Computed values

Q: What does r2SCAN meta-GGA give for an In atom (neighbours O at 2.11, 2.11, 2.11, 2.23, 2.26 and 2.30 Å; nearest metal Ga at 3.02 Å; 5.13 Å from the defect) at an O vacancy (charge +1; the missing O was bonded to 2 In and 1 Ga; nearest metals Ga at 2.0 Å, In at 2.3 Å, In at 2.7 Å, Zn at 3.6 Å and Ga at 3.8 Å) in amorphous phase of In-Ga-Zn-O with 10:1:1 cation stoichiometry (remark: not checked against measurements; a learned potential made the glass; this method's Ga and In couplings were 30 to 70% too small in two measured radicals; the isotropic part lacks core polarization; this form is never the stable one in HSE06)?
A: The isotropic ¹¹⁵In hyperfine coupling is 61.4 MHz, the principal ¹¹⁵In hyperfine value (smallest in size) is 58.3 MHz, the principal ¹¹⁵In hyperfine value (middle in size) is 58.7 MHz and the principal ¹¹⁵In hyperfine value (largest in size) is 67.2 MHz.

Task: estimate the DFT-LDA result for polar orthorhombic (Pca21) Hf0.5Zr0.5O2 ((001) film at +3% biaxial strain, one quasi-random Hf16Zr16O64 cell, uniform polarization reversal with the polar and spacer layers swapping roles) (remark: not checked against measurements).
Answer: switching barrier 14.4 meV per formula unit and spontaneous polarization (half the charge switched along c) 46.6 μC/cm²

Task: estimate the rev-vdW-DF2 result for *SiICH3 → *CH3 + *SiI on the Si-terminated (110) facet of Mo3Si (remark: this method missed its lab check).
Answer: activation barrier from the adsorbed reactant 1.37 eV

Q: What does optB88-vdW//rev-vdW-DF2 give for MoO2Br2 adsorbed on Si-precovered Mo(110) with 10.7 Si atoms per nm² (1.12 nm² cell) (remark: the same calculation in rev-vdW-DF2 missed its lab check on clean surfaces; an adsorbed state may be short-lived)?
A: The adsorption energy (negative if bound) is -2.31 eV.

Task: estimate the r2SCAN+rVV10//rev-vdW-DF2 result for atomic Co adsorbed on Co/Si-terminated CoSi(100) precovered with 9.4 SiCl per nm² (1.17 nm² cell) (remark: the same calculation in rev-vdW-DF2 missed its lab check on clean surfaces; the slab's lower magnetic state isn't used).
Answer: formation energy (against Co(s)) -0.47 eV

Task: estimate the transition-state theory on rev-vdW-DF2//r2SCAN+rVV10 result for the reaction Mo(NMe2)3* + H2 → MoH(NMe2)2* + HNMe2 on OH-terminated a-SiO2 (4.1 groups/nm²) following O–H* + Mo[N(CH3)2]4(g) → O–Mo[N(CH3)2]3* + HN(CH3)2(g) (1.45 nm² cell, gas at 10 Pa) (remark: not checked against measurements; a structure isn't fully relaxed; one patch of a glass that a learned potential made; the slab has a lower form).
Answer: log10 of the reverse rate constant in s⁻¹ (250 °C) 8.6, Arrhenius activation energy of desorption of the gaseous product (250 °C) 0.51 eV, log10 of the rate constant of desorption of the gaseous product in s⁻¹ (250 °C) 13.0 and log10 of the reaction probability per collision (250 °C) -11.9

Q: What does PBEsol on HSE06 geometries give for a P atom occupying an Al lattice site in α-Al2O3 [R-3c, rhombohedral] (charge -1, spin 1/2, about C3 symmetry, nucleus: Al with 6 O at 1.87 to 1.98 Å, 3.18 Å from the atom with the most spin) (remark: the isotropic part lacks core polarization)?
A: The isotropic ²⁷Al hyperfine coupling a is -3.54 MHz and the axial ²⁷Al hyperfine coupling b (A∥ = a + 2b) is 1.09 MHz.

Task: estimate the ωB97M-V/SMD//B3LYP-D4 result for the second intermediate in the aqueous cleavage of the Ti-N bond of Ti(OH)3-NH2 (a cluster model of the oxidised surface of a nitride of Ti) by H2O2 (keeping its O-O bond) (3 further explicit waters, etchant at 1 mol/L, a path on which the metal first binds the new group; at this point: with the bond whole and a new group other than water on the metal).
Answer: Ti-N Wiberg bond order (bond to the leaving group) 0.35, intrinsic atomic orbital charge on the central Ti 1.40 e and intrinsic atomic orbital charge on the leaving N -0.80 e

Task: estimate the r2SCAN-D4//ωB97X-D3(BJ) result for the gas-phase dissociative ionization e⁻ + ZnMeF → ZnMe + F⁺ + 2 e⁻ (remark: not checked against measurements).
Answer: thermochemical threshold energy at 0 K 23.01 eV

Task: estimate the r2SCAN meta-GGA result for an In atom (bonded to 5 O; 3.50 Å from the defect) at an O vacancy holding one H (charge -1; as H on metal; the missing O was bonded to 2 In, 1 Ga and 1 Zn; nearest metals Zn at 1.9 Å, In at 2.0 Å, In at 2.5 Å, Ga at 2.6 Å and Zn at 3.2 Å) in amorphous phase of In-Ga-Zn-O with 2:1:2 cation stoichiometry (remark: such values missed their lab check, which had only other elements; a learned potential made the glass; metals trap two of the electrons, and in HSE06 such forms are almost never as stable as charge +1).
Answer: quadrupole coupling C_Q of ¹¹⁵In 259 MHz and field-gradient asymmetry η 0.52

Q: What does rev-vdW-DF2 give for CH3CH2CH2CH3* → CH3CH2CH2CH2* + H* on Al/Rh-terminated RhAl(110) (remark: not checked against measurements)?
A: The reaction energy (each species adsorbed separately) is 0.29 eV.

Q: What does r2SCAN+rVV10 give for wz-AlN with a cation-site B concentration of 16.7% ((0001) film at -1% biaxial strain, one quasi-random Al40B8N48 cell, uniform polarization reversal through the layered hexagonal structure) (remark: not checked against measurements)?
A: The switching barrier is 402.9 meV per formula unit and the energy of the reversed state relative to the start, with the dopants left in place is 1.3 meV per formula unit.